## Mn impurity in a Σ5(001) twist boundary of FCC Ir, number of solute atoms per unit GB area = 1.35 nm⁻²
DFT (PBEsol) results
remark: the same calculation in r2SCAN missed its lab check; the functionals disagree on the sign
ΔE$_{seg}$ of the lowest-energy segregation site vs. the most stable bulk Ir site (negative = favourable): 0.06 eV